Calculated properties

Q: What does r2SCAN+rVV10 give for tetragonal cesium chromium hydride CsCrH2 in I-42d?
A: The density is 4.08 g/cc, the energy relative to competing phases is 257 meV/atom and the cohesive energy of the solid is 2.30 eV per atom.